alpha-quartz-type GaAsO4 [P3121] (+1.6% biaxial strain in the (10-10) plane) was studied in HSE06@PBE, where its calculated Eg^dir equals 5.155 eV.